Simulation summary

- SbNbC₂, 2D slab, uniaxial strain of +2.4% in the sheet plane, transverse to the shortest primitive vector: PBE+SOC (remark: doubtful) ionization potential 5.71 eV
- MnNiZn₂Te₄ (space group #25): GGA-PBE (remark: doubtful) energy of formation -0.23 eV per atom